We ran r2SCAN on ordered Mg$_{0.25}$Cd$_{0.75}$Se$_{0.25}$Te$_{0.75}$ [Pmm2] (+2% uniaxial strain along [010], other dimensions held) (remark: without LO-TO splitting) and found that its highest Γ-point phonon frequency is 258 1/cm.